First-principles data

Crystal, Space group, Functional, Result
NpO6PbZr, P-31c, r²SCAN, effective density of valence states at 300 K 5.8e+19 per cm³; distance to the next valence band of its spin 0.11 eV; distance to the valence top of the other spin 0.22 eV
Br7Cs4Np, C2/m, r²SCAN+rVV10, effective density of valence states at 300 K 2.8e+20 per cm³; distance to the next valence band of its spin 0.01 eV; distance to the valence top of the other spin 1.38 eV
BaFeCr2O8, C2/m, r²SCAN+U, effective density of valence states at 300 K 3.4e+20 per cm³; distance to the next valence band of its spin 2.08 eV; distance to the valence top of the other spin 1.40 eV
CdCl4Mn, R-3m, r²SCAN+U+rVV10, effective density of valence states at 300 K 2e+20 per cm³; distance to the next valence band of its spin 0.00 eV; distance to the valence top of the other spin 0.90 eV
Ag6F12Tl, R-3, r²SCAN, effective density of valence states at 300 K 8.8e+20 per cm³; distance to the next valence band of its spin 0.00 eV; distance to the valence top of the other spin 0.39 eV
CrCsF6Ga, Imma, r²SCAN+U, effective density of valence states at 300 K 3.8e+20 per cm³; distance to the next valence band of its spin 0.02 eV
NpPr3Rb4S8, R-3m, r²SCAN+rVV10, effective density of valence states at 300 K 1.2e+20 per cm³; distance to the next valence band of its spin 0.00 eV; distance to the valence top of the other spin 1.67 eV
CsMnSn2Cl8, P-1, r²SCAN+U+rVV10, effective density of valence states at 300 K 1.6e+20 per cm³; distance to the next valence band of its spin 0.17 eV; distance to the valence top of the other spin 0.04 eV
spinel CoCr2O4, Fd-3m, r²SCAN+U, effective density of valence states at 300 K 2.9e+21 per cm³; distance to the next valence band of its spin 0.00 eV; distance to the valence top of the other spin 0.85 eV
Cu3H2Mo2O10, P21/c, r²SCAN, effective density of valence states at 300 K 6.8e+20 per cm³; distance to the next valence band of its spin 0.00 eV; distance to the valence top of the other spin 0.00 eV
chromium(III) sulfide, P-3, r²SCAN, effective density of valence states at 300 K 2.1e+20 per cm³; distance to the next valence band of its spin 0.00 eV; distance to the valence top of the other spin 0.05 eV
CoMnO8P2, P1, r²SCAN+U, effective density of valence states at 300 K 1.1e+20 per cm³; distance to the next valence band of its spin 0.72 eV; distance to the valence top of the other spin 0.80 eV
C4H14F2N2O10P2U2, P-1, r²SCAN+rVV10, effective density of valence states at 300 K 1.1e+21 per cm³; distance to the next valence band 0.00 eV
NaCr(SO4)2, P-3, r²SCAN+U, effective density of valence states at 300 K 7.3e+20 per cm³; distance to the next valence band of its spin 0.15 eV; distance to the valence top of the other spin 0.67 eV
C12H32Br2CuO10, P-1, r²SCAN+rVV10, effective density of valence states at 300 K 3.7e+20 per cm³; distance to the next valence band of its spin 0.45 eV; distance to the valence top of the other spin 0.39 eV
AuF6Fe, R-3, r²SCAN+U, effective density of valence states at 300 K 1.9e+20 per cm³; distance to the next valence band of its spin 0.08 eV; distance to the valence top of the other spin 0.88 eV